Simulation summary

The band of the O-H stretch of OH bonded to Si (one mode per cell) at the reacting site after the step O-HfCl3* + NH3 → O-HfCl2(NH2)* + HCl (earlier: HfCl4 binds at O-H and loses Cl as HCl) on α-cristobalite SiO2(101) surface with 4.9 single silanol groups per nm² (1.6 nm² cell) was studied in rev-vdW-DF2 (remark: the product may have lower forms), where its d_avg of the bonds involved in the stretching mode equals 0.973 Å. Mn at the Σ13 (510)[001] symmetric tilt grain boundary in fcc Cu (one solute atom per 0.98 nm²) was studied in DFT-PBEsol (remark: only its sign in r2SCAN was checked against measurements), where its solute-induced change in the work of separation per solute atom in the Rice-Wang model, solute staying where cleavage leaves it (negative = embrittling) equals 0.48 eV. the aqueous cleavage of the Si-H bond of Si-H at a corner of a ten-atom cage cut from silicon and capped with H, as on a (111) face (a cluster model of silicon) by HF2⁻ (3 further explicit waters, etchant at 1 mol/L, associative path) was studied in LC-ωPBE-D3(BJ)/SMD//B3LYP-D4 (remark: this method missed its lab check; the change with temperature is unreliable), where its decadic logarithm of the Eyring–Polanyi rate per bond in s⁻¹ at 80 °C with etchant at 1 mol dm⁻³ equals -8.6. Within ωB97M-V//ωB97X-D3(BJ), gaseous SnH(OMe)2 (name: hydridodimethoxotin) is found to have a change in cation energy upon geometry optimization from the neutral structure of -1.05 eV and an E(anion//anion) − E(anion//neutral) of -0.73 eV. lone iridium adatom on suspended monolayer 1H-MoS2 with one oxygen dopant replacing an S atom of the upper face was studied in RPBE on r2SCAN+rVV10 geometries (remark: the same calculation in r2SCAN+rVV10 missed its lab check; a lower state that displaces an atom of the sheet isn't counted), where its maximum binding energy over all sites, relative to the free atom (positive = bound) equals 2.47 eV and its energy at the global minimum site vs. adatom on the pristine sheet equals -0.02 eV. Within r2SCAN-D4//ωB97X-D3(BJ), the gas-phase dissociative electron attachment e⁻ + GeMe3(OMe) → GeMe3⁻ + OCH3 (remark: not checked against measurements) is found to have a thermodynamic threshold energy at 0 K of 2.62 eV. Within RPBE//rev-vdW-DF2, loss of one Cl atom from adsorbed SiCl2I2 to the surface, forming SiClI2* and Cl*, on Si-terminated TaSi2(10-12) (remark: not checked against measurements) is found to have a reaction energy at infinite separation of the adsorbed species of -0.97 eV. CCHCHCCHC* → CCHCHC* + CHC* on the Si-terminated C49-TiSi2(021) surface (a < c < b) was studied in RPBE//rev-vdW-DF2, where its activation barrier relative to the adsorbed reactant equals 1.43 eV. lone silver atom on a free-standing one-layer 1T-HfSe2 membrane with one missing Se atom in the top face was studied in HSE06+rVV10 on r2SCAN+rVV10 geometries (remark: the same calculation in r2SCAN+rVV10 missed its lab check), where its maximum binding energy over all sites, relative to the free atom (positive = bound) equals 3.14 eV, its energy of the transition state for crossing the sheet, with the free atom as zero equals -0.65 eV, its energy at the global minimum site vs. adatom on the pristine sheet equals -1.72 eV and its energy of the penetration transition state referenced to the adatom on the pristine sheet equals 0.77 eV. the Rb–Cd pair (neutral atoms, isolated) (lowest electronic state found, spin-unrestricted) was studied in scalar-relativistic r2SCAN, where its N↑ − N↓ at 1.3 Å separation equals 1, its N↑ − N↓ at 1.4 Å separation equals 1, its N↑ − N↓ at 1.5 Å separation equals 1, its N↑ − N↓ at 1.6 Å separation equals 1, its N↑ − N↓ at 1.8 Å separation equals 1 and its N↑ − N↓ at 2 Å separation equals 1. An O atom (neighbours In at 2.08 Å (which has 5 O), In at 2.17 Å (5 O), In at 2.31 Å (6 O), In at 2.42 Å (6 O); 2.47 Å from the defect) at an O vacancy (charge +2; the missing O was bonded to 4 In; nearest metals In at 2.3 Å, In at 2.4 Å, In at 2.4 Å, In at 2.8 Å and In at 3.4 Å) in non-crystalline In–Ga–Zn oxide with [In]:[Ga]:[Zn] = 10:1:1 was studied in HSE06 ΔSCF on r2SCAN geometries (remark: not checked against measurements; a learned potential made the glass; without the cell's charged background, about 0.2 eV higher per unit of positive charge), where its O 1s chemical shift in binding energy, referenced to the average of all O sites in the defect-free film equals -0.06 eV. Within optB88-vdW on rev-vdW-DF2 geometries, an ordered monolayer of the carboxylic acid C19H38O2 (R-COOH → RCOO* + H*, R = octadecyl, H* on a surface anion) on bare monoclinic WO3(001) (3.69 molecules per nm², 2 per cell) (remark: not checked against measurements; protons moved, so the layer isn't quite the equation's product) is found to have a reaction energy per molecule relative to the uncoated surface and gas-phase molecules (negative = favorable) of -3.50 eV. Within r2SCAN+rVV10, the reaction SiH4(g) → SiH3* + H* (dissociative adsorption; SiH3 goes to the As atom and H to the Si atom) at the two atoms of one dimer (bare Si and bare As) on unpassivated, adsorbate-free Si(001) surface, 2×1 (2.36 nm² cell) (remark: this method missed its lab check on barriers) is found to have an activation energy with respect to the adsorbed reactant of 0.35 eV, a transition-state energy relative to the separated reactants of 0.29 eV, a backward reaction barrier of 1.55 eV and an energetic span δE, max(E_j − E_i) with state j after state i of 0.35 eV. Within rev-vdW-DF2, the reaction Co(CH3N(CH3)CH2CHN(CH3)CH3)Cl2* → CoCl2* + CH3N(CH3)CH2CHN(CH3)CH3* on Si-terminated CoSi2(111) (remark: this method missed its lab check; a bond is so stretched that an adsorbate may be little more than its pieces; the barrier may be far too high, as the path may not begin at the reactant's lowest pose; no saddle was found on the path) is found to have a barrier along the proposed path, relative to the adsorbed reactant of 0.68 eV. The reaction Si-Si + HF → Si-F + H-Si of one molecule with one Si-Si bond in Si-rich a-SiN:H with 13 at.% H (Si52N56H16 model) (at one 2.44 Å bond picked for a low product, with the attacked Si bonded to 3 N and 1 Si, and the leaving Si to 3 N and 1 Si at angles of 90°, 114° and 119° to the bond) was studied in transition-state theory on r2SCAN+rVV10 (remark: not checked against measurements; the glass is a bond-switching model; the highest of 2 saddles; a higher saddle may lie on the way; no tunnelling or back reaction), where its log10 prefactor (s⁻¹, incl. ZPE term, 900 °C) equals 13.7. The ligand transfer F* + Ga(CH3)3 → CH3* + GaF(CH3)2, which hands CH3 to a top Ga atom (originally bonded to 3 F and 2 O) on fluorinated β-Ga2O3(010), θ(F) = 11.6 nm⁻² (1.37 nm² cell) was studied in RPBE//r2SCAN+rVV10 (remark: not checked against measurements; a ligand has nearly transferred in the adsorbed state; the surface is metastable, as it has a lower form), where its E_ads before reaction (negative = bound) equals 0.08 eV. gaseous TiF(NH2) (name: amidofluorotitanium) was studied in ωB97M-V without VV10//ωB97X-D3(BJ) (remark: not checked against measurements), where its mean static electronic polarizability ⟨α⟩ equals 9.74 Å^3. F on O's site in HfZrO4 (Pc) (polar orthorhombic phase, Hf and Zr in alternate (001) planes, charge +1, at a 3-fold site of O, C1 symmetry) was studied in DFT-r2SCAN, where its shortest F–Hf bond length at the defect equals 2.141 Å and its net μ_spin equals 0 μB. the gas-phase ligand exchange Rh(C2H4)2(acac) + AlH3 → RhH(C2H4)2 + AlH2(acac) (acac: acetylacetonate) was studied in PBE0-D3(BJ)//ωB97X-D3(BJ) (remark: not checked against measurements), where its ΔH of reaction at 298 K equals -131.1 kJ mol⁻¹. An O atom (bonded to 1 In and 2 Ga; 3.27 Å from the defect) at an O vacancy (charge +2; the missing O was bonded to 1 In, 1 Ga and 1 Zn; nearest metals Ga at 2.1 Å, Zn at 2.1 Å, In at 2.3 Å, In at 3.7 Å and In at 3.8 Å) in non-crystalline In–Ga–Zn oxide with [In]:[Ga]:[Zn] = 2:1:1 was studied in DFT-r2SCAN (remark: such values missed their lab check; a learned potential made the glass), where its C_Q(¹⁷O) equals 4.15 MHz and its quadrupole asymmetry parameter η equals 0.68. Within RPBE//rev-vdW-DF2, N2H4 adsorbed on Ru(10-11) (remark: the same calculation in rev-vdW-DF2 missed its lab check) is found to have an E_ads (negative if bound) of -0.96 eV and a formation energy relative to NH3(g) and H2(g) of 1.05 eV. Within r2SCAN+rVV10, layered perovskite Sr2TiO4 (Ruddlesden-Popper type) with Sn occupying 1 of the Ti sites in every 4 formula units (stress-free, space group P4/m) (remark: not checked against measurements) is found to have a max. O displacement from ideal site of 0.12 Å. the SiCl-covered Si-terminated TiSi(210) surface (cell axes b < c < a) (0.97 nm² cell) was studied in rev-vdW-DF2, where its Φ(θ = 1.0 nm⁻²) equals 4.72 eV, its layer-averaged Bader charge of the adsorbates at a surface density of 1.0 nm⁻² equals -0.45 e, its Φ(θ = 2.1 nm⁻²) equals 4.77 eV, its layer-averaged Bader charge of the adsorbates at a surface density of 2.1 nm⁻² equals -0.37 e, its Φ(θ = 4.1 nm⁻²) equals 5.02 eV and its layer-averaged Bader charge of the adsorbates at a surface density of 4.1 nm⁻² equals -0.35 e. Within optB88-vdW//rev-vdW-DF2, the reaction Al(hfac)I* → AlI* + hfac* on Al-terminated θ-CuAl2(001) (hfac: hexafluoroacetylacetonate) (remark: this method puts whole depositions too far uphill; the surface itself rearranges) is found to have a reaction energy at infinite separation of the adsorbed species of 0.22 eV.